Compound & Space group & Case & experiment & Method & Remark & Result \\
\hline
InN & F-43m & +2% uniaxial strain along [111] & - & PBE & - & lowest optical-branch frequency at the BZ center (negative for an imaginary mode) 423.9 1/cm \\
GaAlBN3 & P3m1 & - & - & LDA & - & effective mass of electrons 0.40 m_e \\
PdHf2 & Fm-3m & in the PdAl2 lattice & - & PBE & - & N(E) within ~0.2 eV of EF 1.175 states/eV per atom; avg. Fermi velocity vF 4.084 10⁵ m/s \\
Pb2ScVO6 & Amm2 & - & - & r2SCAN & - & volume per atom 13.7 Å3/atom \\
ordered Ta0.5Nb0.5N & P-6m2 & (10-10)-plane biaxial strain: +2.4% & - & PBEsol+SOC & - & N(E) within ~0.2 eV of EF 0.190 states/eV per atom; avg. Fermi velocity vF 4.115 10⁵ m/s \\
SnZnO2 & P3m1 & - & - & PBE & doubtful & volumetric mass density 5.420 g cm⁻³; unit-cell edge length c 20.28 Å; mean Sn-site bond distance (CN = 4) 2.470 Å \\
ferroelectric LiNbO3 & R3c & (11-20)-plane biaxial strain: +1.2% & unstrained LiNbO3 (R3c): optical gap 3.8 eV (optical absorption) & PBE & - & computed energy band gap 3.50 eV \\
TiMnSi2 & P21 & uniaxial strain ∥ [001]: -0.5% & - & PBEsol & - & volume per atom 12.8 Å3/atom \\
ordered HfS0.5Se0.5Te & Cm & (100)-plane biaxial strain: -2% & - & PBE+D3(BJ) & - & volume per atom 25.4 Å3/atom \\
LuLaPCl & R3m & - & - & SevenNet-0 (machine-learned potential) & - & elastic stiffness c44 26.21 GPa; ν (Hill average) 0.329; longitudinal sound speed in the polycrystalline material 3.697 km s⁻¹; shear sound speed (polycrystalline) 1.867 km s⁻¹; Debye temperature (elastic) 215.2 K \\
NbReS2Se2 & P3m1 & - & - & r2SCAN & - & N(E) within ~0.2 eV of EF 0.593 states/eV per atom; spin polarization near the Fermi level 19.17 %; largest local spin magnetic moment μ_spin 0.520 Bohr magnetons \\
MgCd3S2Se2 & Amm2 & +2.4% biaxial strain in the (010) plane, other dimensions held & - & HSE06 & - & computed energy band gap 2.04 eV \\
LaFeAl2O6 & I-42m & - & - & PBEsol & not the ground state & volume per atom 10.0 Å3/atom \\
CuNi2AgAl4 & P4/mmm & - & - & revTPSS & - & N(E) within ~0.2 eV of EF 0.224 states/eV per atom \\
Bi2TeI & R-3m & (0001)-plane biaxial strain: -1.2% & - & PBE+D3(BJ) & - & volume per atom 36.3 Å3/atom \\
HgSiN2 & P-6m2 & - & - & optB86b-vdW & - & N(E) within ~0.2 eV of EF 0.460 states/eV per atom; avg. Fermi velocity vF 3.971 10⁵ m/s \\
Ga5AlSb6 & Cm & - & - & PET-OMat-S (machine-learned potential) & - & formation energy from the elements -0.14 eV/atom \\
Ca4PBiO & I4mm & - & - & MACE-MPA-0 (machine-learned potential) & - & formation energy from the elements -1.63 eV/atom \\
AgAl & P-6m2 & - & - & PBE & - & formation energy from the elements -0.05 eV/atom \\
CaCl2 & Fm-3m & - & CaCl2 (Pnnm): band gap 10.5 eV (single crystal, XPS and quantum yield) & PBE & - & computed lowest direct band-gap energy E_dir 4.871 eV \\
MgGeZn2O4 & P-42m & - & - & PBEsol & doubtful: it includes the strain energy of another functional's geometry & formation energy from the elements -1.57 eV/atom \\
HfZr2N3 & P-3m1 & - & - & PBE & - & volume per atom 12.0 Å3/atom \\
Janus PtSSe & P3m1 & P3m1 order with 100% unlike pairs & - & PBE+D3(BJ) & - & N(E) within ~0.4 eV of EF 0.185 states/eV per atom; total energy minus that of the P3m1 configuration in which 60% of pairs are unlike -4.514 meV/atom \\
CsPbSnI5 & Fmmm & - & - & LDA & - & Debye temperature (elastic) 137.7 K \\